DFT results

When the (100) facet of A15 V3Ge (No. 223) is calculated with r2SCAN, the surface energy is 2.28 J/m².
When the (041) facet of BaRhSn4 (No. 63) is calculated with RPBE, the work function is 3.49 eV.
We ran r2SCAN on the (131) facet of Hf3IrN (No. 63) and found that its surface energy is 2.16 J/m².
We ran r2SCAN on the (210) facet of HfMnAs (No. 62) and found that its surface energy is 1.38 J/m².
We ran r2SCANh on Ag8Cd16Al8TeS31 (Cm) and found that its magnetic moment is 0.00 μB per atom.
When Ba2MoO5 (P1) is calculated with HSE06, the volume is 19.6 Å³ per atom.
When CaI2 (No. 164) is calculated with r2SCAN+rVV10, the magnetic moment is 0.00 μB per atom.
We ran r2SCAN on Mo (No. 229) and found that its magnetic moment is 0.00 μB per atom.
When the (001) facet of K2Ag4In3 (No. 12) is calculated with BEEF-vdW, on RPBE's structures (remark: relaxed again to a c axis 7% longer than its try's), the adsorption energy of H by BEEF-vdW is 0.03 eV, the adsorption energy of Cl by BEEF-vdW is -2.77 eV and the adsorption energy of H less that of Cl by BEEF-vdW is 2.80 eV.
When Ca2SiN2 (P42/mbc) is calculated with r2SCAN, the density is 3.01 g/cm³, the energy above competing phases is 58 meV/atom, the cohesive energy is 4.87 eV/atom and the states at Fermi level is 0.07 per eV per atom.
When the (114) surface of La3Sn4 (Cmcm) is calculated with r2SCAN, the work function is 3.46 eV.
We ran r2SCAN on AgAuSe4 (P21/m) and found that its formation energy is -0.11 eV per atom.
We ran r2SCAN on the (10-12) facet of Zr2TiN3 (No. 164) (remark: on (10−12), N next to Zr, H to N) and found that its energy of NH3's fragments side by side in r2SCAN is -0.39 eV.
We ran r2SCAN+rVV10 on the (30-31) facet of LaGaBi2 (No. 191) and found that its surface energy is 0.82 J/m².
When the (21-30) facet of Al3BC (No. 185) is calculated with r2SCAN, the surface energy is 1.88 J/m².
When orthoenstatite-type MgGeO3 is calculated with r2SCAN, the formation energy is -2.35 eV per atom. When MgGeO3 (phase not stated) is measured, the formation enthalpy is -2.5046 eV/atom (298 K).
When the (20-1) facet of Bi2AsS2 (No. 12) is calculated with band alignment (HSE06, as a correction to r2SCAN+rVV10), the limiting barrier from InP by HSE06 is -1.32 eV, the barrier for holes from InP by HSE06 at the most stable face is -1.32 eV and the barrier for electrons from InP by HSE06 at the most stable face is 0.51 eV.
We ran r2SCAN on Gd2SiI2 (No. 166) and found that its magnetic moment is 0.00 μB per atom.
When Sr3In2O6 (I4/mmm) is calculated with r2SCAN, the volume is 15.7 Å³ per atom.
When thortveitite-type Cd2As2O7 is calculated with r2SCAN, the formation energy is -1.41 eV per atom.
When the (001) facet of Co2Ge (No. 62) is calculated with r2SCAN, the surface energy is 1.52 J/m².
We ran r2SCAN on Ta4Mo3Ir (No. 229) and found that its shear modulus is 112 GPa and its Young's modulus is 294 GPa.
We ran PBEsol on the (001) facet of Ta5NbC4 (No. 12) and found that its work function is 3.59 eV.
We ran r2SCAN+U on SrV4O8 (C2/m) and found that its energy of a vacancy of O in a face is 4.46 eV.
We ran r2SCAN on Bi2GeO5 (No. 12) and found that its density is 8.38 g/cm³, its energy above competing phases is 58 meV/atom and its cohesive energy is 4.31 eV/atom.
We ran r2SCAN on La4Bi2Te (No. 122) and found that its volume is 33.7 Å³ per atom.
When Ba3InSe4Cl (I4/mcm) is calculated with HSE06, the computed band gap is 3.30 eV.
We ran r2SCAN+rVV10 on FeIn8Ga7Sb16 (No. 121) and found that its formation energy is -0.14 eV per atom.
We ran r2SCAN on Er4Pb2C (I4/mmm) (remark: 4f levels left out) and found that its computed band gap is 0.00 eV.
When Pd21Pb2P6 (No. 225) is calculated with r2SCAN, the formation energy is -0.50 eV per atom.
We ran r2SCAN+rVV10 on AgCuZnSiTe4 (No. 82) and found that its density is 5.80 g/cm³, its energy above competing phases is 28 meV/atom and its cohesive energy is 3.16 eV/atom.
We ran r2SCAN+rVV10 on Al8BiAs7 (No. 216) and found that its density is 4.15 g/cm³, its energy above competing phases is 38 meV/atom and its cohesive energy is 3.86 eV/atom.